First-principles data

gaseous Mn(NH2)(CO)3, name: amidotricarbonylmanganese
functional: ωB97M-V//ωB97X-D3(BJ)
change in the anion's energy on relaxing from the neutral's geometry: -0.32 eV

gaseous Mn(CF3)(CO)4, name: tetracarbonyl(trifluoromethyl)manganese
functional: ωB97M-V//ωB97X-D3(BJ)
change in the anion's energy on relaxing from the neutral's geometry: -0.81 eV

gaseous Nb(tBu)F4, name: (tert-butyl)tetrafluoroniobium
functional: ωB97M-V//ωB97X-D3(BJ)
change in the anion's energy on relaxing from the neutral's geometry: -0.54 eV

gaseous Ni(OH)(hfac), name: (hexafluoroacetylacetonato)(hydroxo)nickel
functional: ωB97M-V//ωB97X-D3(BJ)
change in the anion's energy on relaxing from the neutral's geometry: -0.28 eV